Relaxed structures from a DFT study of Sn(NMe2)4 adsorbed on bare GaN(10-10)

They can include metastable forms and reference structures, such as a clean host or a free molecule. Learned potentials proposed many of the starting structures, and made any amorphous part.

A slab (C8Ga48H24N52Sn), relaxed in r2SCAN+rVV10 with the first 48 atoms held:
133
Lattice="10.8451 0 0 -4.9375 9.0948 0 0 0 33" pbc="T T F"
N 8.517 0.959 5
N 0.464 2.475 5
N 3.256 3.991 5
N 6.048 5.507 5
N -2.005 7.022 5
N 0.787 8.538 5
Ga 1.319 0.9 5.248
Ga 4.111 2.416 5.248
Ga 6.903 3.932 5.249
Ga -1.15 5.448 5.248
Ga 1.642 6.963 5.248
Ga 4.434 8.479 5.248
Ga 6.825 0.746 5.797
Ga -1.228 2.262 5.797
Ga 1.564 3.777 5.797
Ga 4.356 5.293 5.797
Ga -3.697 6.809 5.797
Ga -0.904 8.325 5.797
N 3.105 0.939 5.881
N 5.897 2.455 5.882
N -2.155 3.97 5.882
N 0.637 5.486 5.881
N 3.429 7.002 5.881
N -4.624 8.518 5.881
N 7.118 0.207 7.729
N -0.935 1.723 7.729
N 1.857 3.238 7.729
N 4.649 4.754 7.729
N -3.404 6.27 7.729
N -0.612 7.786 7.729
Ga -0.011 0.02 7.779
Ga 2.781 1.536 7.779
Ga 5.574 3.052 7.779
Ga -2.48 4.567 7.779
Ga 0.313 6.083 7.779
Ga 3.105 7.599 7.779
N 1.699 0.199 8.649
Ga 8.215 1.515 8.622
N 4.491 1.715 8.649
Ga 0.163 3.03 8.622
N 7.283 3.232 8.65
Ga 2.955 4.546 8.622
N -0.769 4.747 8.649
Ga 5.747 6.062 8.622
N 2.023 6.262 8.649
Ga -2.306 7.577 8.622
N 4.815 7.778 8.649
Ga 0.486 9.093 8.622
Ga 1.392 0.757 10.505
N 8.519 0.959 10.474
Ga 4.188 2.277 10.506
N 0.454 2.468 10.485
Ga 6.982 3.788 10.506
N 3.26 3.997 10.483
Ga -1.072 5.306 10.509
N 6.05 5.502 10.469
Ga 1.722 6.824 10.507
N -2.01 7.021 10.479
Ga 4.504 8.345 10.492
N 0.798 8.541 10.478
Ga 1.545 3.806 11.336
Ga -0.917 8.356 11.332
Ga 6.821 0.793 11.366
N 3.089 0.962 11.396
Ga 9.581 2.288 11.377
N 5.88 2.485 11.395
N -2.168 3.998 11.395
Ga 4.363 5.322 11.368
N 0.629 5.514 11.406
Ga 7.123 6.82 11.362
N 3.432 7.031 11.411
N 6.191 8.53 11.402
N 7.131 0.199 13.22
N 1.866 3.213 13.239
N 4.675 4.752 13.241
N 7.439 6.242 13.22
N -0.589 7.76 13.235
Ga 0.014 0.02 13.266
Ga 2.797 1.504 13.323
N 9.907 1.7 13.254
Ga 5.612 3.026 13.323
Ga 8.365 4.513 13.318
Ga 0.332 6.052 13.336
Ga 3.086 7.585 13.276
Ga 5.347 0.159 13.838
Ga 2.891 4.683 13.84
Ga -2.38 7.697 13.833
Ga 0.072 3.179 13.854
N 1.694 0.174 14.097
Ga 8.163 1.587 14.139
N 4.482 1.728 14.131
N 7.281 3.23 14.143
N -0.778 4.755 14.136
Ga 5.749 6.083 14.116
N 2.042 6.268 14.141
N 4.801 7.799 14.189
H 1.796 8.595 15.937
N 8.37 0.862 16.002
H 0.66 1.524 16.037
H 7.88 5.178 16.045
N 5.914 5.999 16.063
H 6.28 1.225 16.177
H 4.205 4.77 16.291
H -3.056 6.956 16.26
Sn 4.773 8.082 16.286
C 7.013 0.444 16.421
H 5.755 3.91 16.363
H -1.207 2.5 16.49
C 7.316 5.998 16.506
H 2.384 6.08 16.53
C 5.238 4.834 16.646
H 2.093 0.95 16.842
C 8.743 2.005 16.864
H 7.936 2.745 16.861
C 1.019 1.129 16.989
N -4.622 9.017 17.349
H 6.97 0.267 17.498
H 7.375 5.887 17.592
C 2.468 6.414 17.566
H 5.194 4.921 17.737
H 0.9 1.905 17.763
H 1.517 6.921 17.805
N 3.598 7.292 17.759
H 8.935 1.678 17.89
H 2.531 5.532 18.223
H -2.998 8.176 18.418
C -4.068 8.409 18.536
H 6.258 7.483 18.785
C 3.553 7.938 19.052
H 4.309 8.719 19.137
H 2.57 8.398 19.252
H -4.157 9.082 19.404
H 3.728 7.212 19.861

A slab (C8Ga48H24N52Sn), relaxed in r2SCAN+rVV10 with the first 48 atoms held:
133
Lattice="10.8451 0 0 -4.9375 9.0948 0 0 0 33" pbc="T T F"
N 8.517 0.959 5
N 0.464 2.475 5
N 3.256 3.991 5
N 6.048 5.507 5
N -2.005 7.022 5
N 0.787 8.538 5
Ga 1.319 0.9 5.248
Ga 4.111 2.416 5.248
Ga 6.903 3.932 5.249
Ga -1.15 5.448 5.248
Ga 1.642 6.963 5.248
Ga 4.434 8.479 5.248
Ga 6.825 0.746 5.797
Ga -1.228 2.262 5.797
Ga 1.564 3.777 5.797
Ga 4.356 5.293 5.797
Ga -3.697 6.809 5.797
Ga -0.904 8.325 5.797
N 3.105 0.939 5.881
N 5.897 2.455 5.882
N -2.155 3.97 5.882
N 0.637 5.486 5.881
N 3.429 7.002 5.881
N -4.624 8.518 5.881
N 7.118 0.207 7.729
N -0.935 1.723 7.729
N 1.857 3.238 7.729
N 4.649 4.754 7.729
N -3.404 6.27 7.729
N -0.612 7.786 7.729
Ga -0.011 0.02 7.779
Ga 2.781 1.536 7.779
Ga 5.574 3.052 7.779
Ga -2.48 4.567 7.779
Ga 0.313 6.083 7.779
Ga 3.105 7.599 7.779
N 1.699 0.199 8.649
Ga 8.215 1.515 8.622
N 4.491 1.715 8.649
Ga 0.163 3.03 8.622
N 7.283 3.232 8.65
Ga 2.955 4.546 8.622
N -0.769 4.747 8.649
Ga 5.747 6.062 8.622
N 2.023 6.262 8.649
Ga -2.306 7.577 8.622
N 4.815 7.778 8.649
Ga 0.486 9.093 8.622
Ga 1.393 0.77 10.52
N 8.532 0.954 10.467
Ga 4.159 2.282 10.466
N 0.458 2.482 10.49
Ga 6.988 3.817 10.466
N 3.262 4.003 10.486
Ga -1.081 5.3 10.518
N 6.038 5.51 10.483
Ga 1.718 6.815 10.509
N -2.012 7.022 10.487
Ga 4.525 8.336 10.51
N 0.793 8.535 10.478
N 5.901 2.439 11.277
Ga -0.912 8.351 11.34
Ga 6.857 0.739 11.361
N 3.117 0.977 11.434
Ga 9.588 2.269 11.391
Ga 1.554 3.821 11.369
N 8.648 3.979 11.423
Ga 4.329 5.355 11.402
N 0.61 5.516 11.404
Ga 7.111 6.842 11.376
N 3.409 7.045 11.393
N -4.631 8.559 11.416
Ga 5.583 3.055 13.015
N 7.151 0.209 13.248
N 1.867 3.224 13.233
N 4.666 4.739 13.248
N -3.38 6.253 13.232
Ga 2.783 1.538 13.329
N 9.861 1.708 13.266
Ga 8.358 4.542 13.312
Ga 0.347 6.052 13.336
Ga 3.142 7.547 13.333
N -0.589 7.799 13.258
Ga 5.882 9.086 13.355
Ga 0.077 3.155 13.847
Ga -2.39 7.73 13.849
Ga 5.394 0.146 13.868
Ga 2.894 4.631 14.094
N -0.787 4.735 14.12
Ga 5.747 6.135 14.129
N 2.021 6.268 14.127
N 4.836 7.744 14.127
N 1.71 0.219 14.151
Ga 8.154 1.558 14.234
N 4.583 1.813 14.196
N 7.12 3.226 14.153
H 2.746 1.88 15.817
Sn 5.505 3.283 15.751
H 8.2 4.496 15.785
N 3.335 3.94 15.932
N 6.268 5.394 16.034
H -2.625 6.244 16.021
N 8.325 1.26 16.102
H 2.421 8.475 16.159
H -0.387 1.317 16.312
H -1.212 2.903 16.318
H 1.47 3.011 16.286
C 7.717 5.31 16.31
C 2.54 2.782 16.385
H 3.199 5.997 16.447
H 4.165 8.405 16.351
C 9.542 1.856 16.628
C 3.279 8.996 16.601
H 4.773 6.685 16.833
H 4.319 0.785 16.933
C 3.001 5.023 16.884
C 5.774 6.353 17.047
H 6.413 7.243 17.024
H 1.924 5 17.075
H 2.738 2.587 17.443
H 7.889 5.184 17.384
H 5.924 0.369 17.565
N 5.423 2.448 17.622
C 5.065 1.038 17.688
H 9.544 1.848 17.729
H 3.145 8.995 17.695
H 3.527 4.89 17.834
H 5.818 5.924 18.053
H 7.434 2.199 18.299
C 6.512 2.743 18.538
H 6.729 3.812 18.544
H 4.62 0.831 18.671
H 6.201 2.466 19.553
